Q: What does PBEsol on rescaled r2SCAN geometries give for a free-standing (100) slab, 0.69 nm thick, of Al₂Sc [Fd3̄m, #227] (atomic layers: 7, termination: Al on both faces) (remark: the relaxation wasn't fully converged; functionals differ widely on its moments)?
A: The N(E_F) is 1.18 states/(eV atom).

Q: What does HSE06 hybrid DFT give for F_O–Mg_Si in α-quartz SiO₂ (net magnetization 1 μB (q = +2), 0 μB (q = +1)) (remark: it has rearranged away from the named sites; from an extrapolated curve; such barriers missed their lab check, and real ones can be far lower)?
A: The Marcus barrier for hole capture in charge state +1 is 0.17 eV.

Task: estimate the r2SCAN ΔSCF on r2SCAN+rVV10 geometries result for a surface Ru atom (bonded to H, O and 9 Ru, and to O of the adsorbate; 1.1 Å below the adsorbate-free surface's top heavy atom) beside the adsorbed product of the step MeOH → OMe* + H* (MeOH dissociates at a bond to H) on Ru(0001)-(2×2) with 0.25 ML of O in hcp sites (θ = 0.99 nm⁻²) (remark: the product may have lower forms).
Answer: Ru 3d5/2 binding energy (referenced to the Fermi level, calibrated to one measured line) 280.27 eV, Ru 3d5/2 binding energy shift relative to the substrate peak 0.27 eV, Ru 3d5/2 initial-state shift vs. the substrate line 0.35 eV and Ru 3d5/2 core-level shift from the substrate line (final-state part only) -0.08 eV

Task: estimate the harmonic transition-state theory on r2SCAN+rVV10//rev-vdW-DF2 result for the reaction AlH3(N(CH3)3)* → AlH2(N(CH3)3)* + H* on Al/Ir-terminated IrAl(110) precovered with 15.6 Ir per nm² (slab cell with a surface area of 1.02 nm²) (remark: the same calculation in rev-vdW-DF2 missed its lab check on clean surfaces' barriers; may be too fast, as any rise to the separated fragments isn't counted).
Answer: log10 of the reaction probability per incident gas molecule at 300 °C 0.0

Q: What does DD-PBE0 on HSE06 geometries give for a Sc-on-Si substitution complexed with a vanadium-on-Si substitution in 4H-SiC (4H polytype, charge -1, spin 1/2, on the quasi-cubic site of Si and the quasi-cubic site of Si, about C1 symmetry, nucleus: Si with 4 C at 1.82 to 1.89 Å, 3.14 Å from the atom with the most spin) (remark: the isotropic part lacks core polarization)?
A: The isotropic ²⁹Si hyperfine parameter A_iso is -32.8 MHz and the anisotropic ²⁹Si hyperfine constant b (A∥ = a + 2b) is -2.15 MHz.

Q: What does r2SCAN meta-GGA give for an O atom (bonded to 1 In and 2 Ga; 3.63 Å from the defect) at an O vacancy holding one H (charge -1; as H on metal; the missing O was bonded to 1 In and 2 Ga; nearest metals Ga at 1.7 Å, In at 2.0 Å, Ga at 3.0 Å, Ga at 3.5 Å and Ga at 3.5 Å) in amorphous ternary oxide containing indium and gallium in a mole ratio of 1 to 1 (remark: not checked against measurements; a learned potential made the glass; it may ionize in a larger cell; metals trap two of the electrons, and in HSE06 such forms are almost never as stable as charge +1; includes a lasting rearrangement of the glass; without the cell's charged background, about 0.2 eV higher per unit of positive charge; with the core hole its sign may differ)?
A: The O 1s BE shift (initial state only) vs. mean O BE of the defect-free film is 0.49 eV and the O 1s BE shift (initial state only, same atom, defective minus pristine) is 0.33 eV.

Task: estimate the r2SCAN meta-GGA result for an F-decorated O vacancy near the SiO₂/Si(001) interface in model 2 (at a depth of 0.8 Å in the Si from interface 1) (remark: one site in one model; not checked against measurements).
Answer: E_b (positive if bound) vs. F_i at a depth of 7.2 Å in Si, at E_F = E_v(Si) 1.43 eV, binding energy relative to interstitial F at a depth of 7.2 Å in the Si (positive if bound) with the Fermi level at Si midgap 1.43 eV and binding energy E_b vs. F_i located 7.2 Å into the Si (E_F at the Si CBM, positive = bound) 1.54 eV

Task: estimate the r2SCAN meta-GGA result for one impact of a neutral 25 eV Ar atom on clean (100) surface of Si₀.₅Ge₀.₅ with a p(2×2) arrangement of buckled dimers (incident along the normal, aimed at a point 0.1 Å from the highest Si atom, on a line that passes 0.10 Å from Si 0.9 Å below the top and 1.97 Å from Ge 3.1 Å below the top, slab at 0 K) (remark: not checked against measurements; not converged with the k-mesh; one trajectory, not a mean).
Answer: E(relaxed slab) + E(departed species at rest) − E(initial slab) − E(free projectile) 6.15 eV

Q: What does ωB97M-V/C-PCM//B3LYP-D4 give for the aqueous cleavage of the Si-O bond of Si(OH)3-OH by F⁻ (1 further explicit water, etchant at 1 mol/L, associative path) (remark: this method missed its lab check; with so few waters the barrier may be far off)?
A: The largest free energy barrier at 25 °C measured from the reactants or any preceding minimum is 57.9 kJ/mol and the lg(k/s⁻¹) per bond from Eyring theory at 25 °C and c(etchant) = 1 mol/L is 2.6.

Task: estimate the rev-vdW-DF2 result for adsorbed AlBrCl₂ on the Al-terminated ZrAl₃(110) slab in the D0₂₃ structure.
Answer: ΔZPE_ads 0.01 eV, net Bader charge of the adsorbate -1.23 e, adsorption-induced work function change at a coverage of one adsorbate per 1.47 nm² 0.51 eV and highest harmonic wavenumber of the adsorbate 362 cm^-1

Q: What does RPBE//r2SCAN+rVV10 give for the etch step *GaF + HF(g) → *GaF-F + H (on 1 P) (HF splitting its H-F bond; once the site has reacted with 1 HF) on clean GaP(110) surface (1.25 nm² slab cell) (remark: not checked against measurements)?
A: The ΔE‡ relative to the adsorbed state is 1.35 eV and the TS energy relative to separated reactants is 0.83 eV.

Task: estimate the DFT-LDA result for a (111) superlattice of rock-salt MgO and ZnO (2 and 1 cation planes in turn, stress-free, space group P-3m1, pseudocubic axes a ≤ b ≤ c) (remark: the same calculation in r2SCAN+rVV10 missed its lab check).
Answer: frequency of the soft mode polarized along a 145 cm^-1, soft phonon frequency for polarization along b 145 cm^-1, frequency of the c-polarised soft phonon 145 cm^-1, fraction of the a-axis ionic permittivity due to the soft mode 0.19, fractional soft-mode contribution to ε_ion along b 0.19 and relative weight of the soft mode in the phonon part of the permittivity (E ∥ c) 0.19

Q: What does optB88-vdW//rev-vdW-DF2 give for the step HCOOH* → HCO* + OH* on the (211) surface of iridium precovered with 1.6 (Cp) per nm² (slab cell with a surface area of 1.82 nm²) (remark: the same calculation in rev-vdW-DF2 missed its lab check on clean surfaces' barriers; the clean surface's cell may differ in width)?
A: The coverage-induced shift of the transition-state energy from its clean-surface value, both relative to the gas phase is -0.02 eV.

Q: What does r2SCAN meta-GGA give for C interface diffusion at the Cu(111) ∥ TaN(0001) CSL interface (WC-type TaN, Ta termination) (4:3 supercell match, relative rotation 30°, with the strain (-0.6% and -0.6%) applied to TaN) (remark: this method missed its lab check; an idealized interface; some host atoms leave their sites in the lowest form)?
A: The C_i migration barrier, [1̄01] direction is 0.36 eV and the C_i migration barrier, [12̄1] direction is 0.36 eV.

Task: estimate the RPBE on rescaled r2SCAN geometries result for a free-standing 0.98 nm diameter [100] nanowire of PtSi [Pnma] (28 atoms per repeat, as Pt14Si14, 300 K, current along the wire) (remark: not checked against measurements; partly reconstructed from the ideal cut).
Answer: conductance in the ballistic limit (Fermi energy shifted by -0.2 eV) 3.82 G₀, conductance in the ballistic limit (Fermi energy shifted by -0.1 eV) 3.86 G₀, conductance in the ballistic limit (Fermi energy shifted by +0.1 eV) 2.88 G₀ and conductance in the ballistic limit (Fermi energy shifted by +0.2 eV) 4.24 G₀

Task: estimate the RPBE//rev-vdW-DF2 result for Ti(CH3CH(CH3)O)4 adsorbed on Si-terminated C54-TiSi2(111) precovered with 4.4 I per nm² (slab cell with a surface area of 1.82 nm²) (remark: a rough estimate, and no saddle; the path's top lies elsewhere).
Answer: energy for the molecule to squeeze through the adlayer, with the gas-phase molecule as zero 5.49 eV

Task: estimate the rev-vdW-DF2 result for H₂* on PF₃-precovered Ni-terminated δ-Ni₂Si(100) (cell axes ordered b < a < c, 2.9 PF₃ per nm²) (slab cell with a surface area of 1.05 nm²).
Answer: d_min(H–Ni), adsorbate H to surface Ni 1.63 Å and intramolecular H–H bond length of the adsorbed species 0.84 Å

Q: What does ωB97M-V/C-PCM//B3LYP-D4 give for the aqueous cleavage of the Ti-N bond of TiF3-NHTi(OH)3 (a cluster model of the oxidised surface of a nitride of Ti) by acid hydrolysis with H3O⁺ (3 further explicit waters, etchant at 1 mol/L, hydrolysis) (remark: this method missed its lab check; the change with temperature is unreliable; the metal has fewer neighbors than in many solids, so may react far more easily than its film; the metal may hold too few waters; ωB97M-V's barriers on metals are below measured ones; forms with a further bridge, which can be much lower, were left out)?
A: The lg(k/s⁻¹) per bond from Eyring theory at 80 °C and c(etchant) = 1 mol/L is 6.7 and the lg(k/s⁻¹) per bond from Eyring theory at 160 °C and c(etchant) = 1 mol/L is 7.9.

Q: What does RPBE + harmonic transition-state theory on rescaled rev-vdW-DF2 geometries and vibrations give for inward diffusion of F at the Rh(110) surface (1.6 F atoms/nm², from its most stable site on the surface to that up to 2.15 Å deep) (remark: not checked against measurements; the saddle leads to a state with a displaced host atom)?
A: The log10 of the rate coefficient in 1/s at 200 °C is -36.3, the log10 of the rate coefficient in 1/s at 300 °C is -27.8 and the log10 of the rate coefficient in 1/s at 400 °C is -21.9.

Q: What does r2SCAN + harmonic transition-state theory give for a Si dangling bond back-bonded to three Si atoms near the HfO₂/Si(001) interface (0.7 Å into the Si from interface 2, the lower (001) face of Si against HfO2, total charge -1, reaction: Si-H + H in a bond of the channel → bare Si + H2) (remark: one path at one site in one model; only one step of a longer route, starting from an intermediate; the products have a lower arrangement; only H's modes are counted; no tunnelling; the same calculation in HSE06 missed its lab check)?
A: The hydrogen/deuterium rate ratio of the back reaction at 125 °C is 2.4 and the hydrogen/deuterium rate ratio of the back reaction at 400 °C is 2.2.

Q: What does r2SCAN meta-GGA give for an O atom (bonded to 1 In and 2 Ga; 3.14 Å from the defect) at an O vacancy (charge +2; the missing O was bonded to 1 In, 2 Ga and 1 Zn; nearest metals In at 2.0 Å, Ga at 2.0 Å, Zn at 2.2 Å, Ga at 2.4 Å and Ga at 3.4 Å) in amorphous indium gallium zinc oxide with an atomic ratio of In:Ga:Zn = 2:3:1 (remark: such values missed their lab check; a learned potential made the glass; includes a lasting rearrangement of the glass)?
A: The ¹⁷O quadrupole coupling constant (C_Q) is 5.84 MHz and the asymmetry parameter of the nuclear quadrupole interaction is 0.65.

Q: What does r2SCAN+rVV10//rev-vdW-DF2 give for the surface reaction N₂O_ads → N₂_ads + O_ads on single-crystal Pt(111) (remark: the same calculation in rev-vdW-DF2 missed its lab check)?
A: The E_TS − E_IS, with the adsorbed reactant as initial state is 0.40 eV and the E_a,app (from the gas-phase reactant) is 0.07 eV.

Task: estimate the r2SCAN ΔSCF on r2SCAN+rVV10 geometries result for a C atom (bonded to O and Co, and to 3 Mo of the surface; one of 2 alike) of intact adsorbed Co(CO)3(NO) on clean Mo(110) (θ = 0.89 nm⁻²) (remark: not checked against measurements).
Answer: C 1s CLS with the bare substrate's work function added, vs. gaseous Co(CO)₃(NO) (C site bonded to O and Co) -4.52 eV, initial-state part of the C 1s shift (relative to C bonded to O and Co in gaseous Co(CO)3(NO), after adding the adsorbate-free surface's work function) -0.62 eV and final-state (screening) part of the C 1s shift (relative to C bonded to O and Co in gaseous Co(CO)3(NO), after adding the adsorbate-free surface's work function) -3.90 eV

Task: estimate the r2SCAN meta-GGA result for the point defect Niᵢ in monoclinic HfO₂ (net magnetization 1 μB (q = +1), 0 μB (q = 0)) (remark: a lower electronic state was found; one vibration describes it poorly; such values missed their lab check).
Answer: Huang–Rhys factor for lattice relaxation after the charge-state change 0 → +1, evaluated in charge state +1 72, effective vibrational energy ħΩ of the charge +1 state along the +1/0 configuration coordinate 20 meV, Huang–Rhys factor for lattice relaxation after the charge-state change +1 → 0, evaluated in charge state 0 73 and effective vibrational energy ħΩ of the charge 0 state along the +1/0 configuration coordinate 22 meV